BLYP predicts that the (100) face of W-Mo compound WMo$_{4}$ [C2/m] (12.9 Å film) (remark: doubtful: it includes the strain energy of another functional's geometry) has a surface energy of 2.31 J/m². GGA-PBEsol predicts that a thin film exposing the (111) face of Ag$_{2}$O (argentous oxide) (about 11 Å thick, with Se for the outermost O) has an electron affinity of 4.45 eV. rev-vdW-DF2 gives a nanosheet of 1T-PtSSe (1 layer) (remark: doubtful) an electron affinity of 5.03 eV. MS2 predicts that silicon on the arsenic site (SiAs) (site 2 of 2) in AsBrCr [R3m] (25% Si) has a net spin moment of the cell of 9 μB and a largest spin moment on one atom of 2.641 μB. PET-MAD-S 1.6 (machine-learned potential) gives the neutral tellurium vacancy (VTe) (3-fold site) in GeSb$_{2}$Se$_{2}$Te$_{2}$ [R3m] (28-atom cell, from the pure elements) (remark: doubtful: it includes the strain energy of another functional's geometry) a defect formation energy of 1.64 eV. GGA-PBEsol predicts that the neutral bismuth vacancy (VBi) in pyrite-type platinum dibismuthide (24-atom cell, Bi-rich) has a defect formation energy of 2.20 eV. r²SCAN gives a neutral platinum antisite on the silicon site (PtSi) (next to 7 Pd and 2 Pt) in platinum palladium silicide PtPd$_{5}$Si$_{3}$ [Amm2] (36-atom cell) a mean outward shift of the defect site's first shell of neighbours of 0.129 Å and a largest shift of a host atom of 0.456 Å. PBE+D3(BJ) gives a nanosheet of MoS$_{2}$Se$_{2}$Sn [Pm] (1 layer) an energy of formation of -0.26 eV per atom. PET-OMAD-S (machine-learned potential) gives the (11-20) surface of SnGe2Se2Te [P3m1] (4.1 Å film) a surface energy of 0.25 J/m². r²SCAN+rVV10 predicts that the hcp cadmium metal(10-10) surface [P6$_{3}$/mmc] (7.6 Å film) has a work function of 4.24 eV. When Cd (hexagonal close-packed, P63/mmc) is measured, the work function is 4.07 eV (photoelectric). PBE+D3(BJ) gives bromine on the sulfur site (BrS) (next to 3 Sb) in NbS$_{4}$Sb [P-6m2] (1 in 16) (remark: doubtful) a density of states within about 0.4 eV of the Fermi level of 0.538 states/eV per atom. GGA-PBE gives the (11-20) surface of Zn5S3Se2 [R3m] (3.9 Å film) a mean distance to the nearest neighbour of 2.305 Å, a distance between the film's outermost nuclei of 2.572 Å and a shortest distance between two atoms of 2.262 Å. GGA-PBEsol gives the (10-10) face of hafnium titanium carbide Hf$_{2}$TiC$_{3}$ [P-3m1] (11.1 Å film) a density of states within about 0.2 eV of the Fermi level of 0.448 states/eV per atom. PBE+D3(BJ) gives the hafnium zirconium sulfide Hf$_{2}$ZrS$_{6}$ [C2/m] (remark: doubtful) a mean electron mass of 0.58 electron masses. PBE+D3 gives the Hg$_{2}$SSe(11-20) surface [P3m1] (4.3 Å film) an ionization potential of 5.54 eV. GGA-PBEsol gives a neutral platinum antisite on the germanium site (PtGe) in titanium platinum germanide TiPtGe [R3m] (under -0.5% of biaxial strain in the (111) plane, 24-atom cell) a computed widest gap near the Fermi level of 0.273 eV and a computed gap between filled and empty levels of 0.000 eV. PET-MAD-S 1.6 (machine-learned potential) predicts that the Mg-Zn compound MgZn [C2/m] has a volume of 17.6 Å³ per atom. GGA-PBEsol gives the Br$_{4}$ClCs$_{5}$(100) surface [I4/m] (16.9 Å film) a computed smallest direct gap of 4.081 eV. GGA-PBE predicts that a neutral zirconium antisite on the titanium site (ZrTi) in zirconium titanium nitride ZrTi$_{2}$N$_{3}$ [P-3m1] (24-atom cell) has a density of states within about 0.4 eV of the Fermi level of 0.379 states/eV per atom. PBE+D3(BJ) predicts that a nanosheet of SSeSn [C2/m] (1 layer) has a mean distance to the nearest neighbour of 2.629 Å, a height between the outermost atoms of 3.248 Å, a lattice constant a of 3.748 Å and a lattice constant b of 6.474 Å. PBE+D3(BJ) predicts that a nanosheet of PtSeTe [P3m1] (2 layers) (remark: doubtful) has a work function of 4.04 eV. rVV10 gives the neutral sulfur vacancy (VS) (site 5 of 6) in tungsten molybdenum sulfide W$_{2}$MoS$_{6}$ [Cm] (36-atom cell, from the pure elements) a defect formation energy of 3.11 eV. GGA-PBEsol gives the (10-10) surface of Li6AgZn [R-3m] (6.5 Å film) a mean distance to the nearest neighbour of 2.658 Å, a distance between the film's outermost nuclei of 8.279 Å and a shortest distance between two atoms of 2.469 Å. GGA-PBE gives the titanium nickel platinum silicide Ti$_{4}$NiPt$_{3}$Si$_{4}$ [P-43m] (remark: doubtful) a hole mass (harmonic mean over directions) of 0.825 m_e.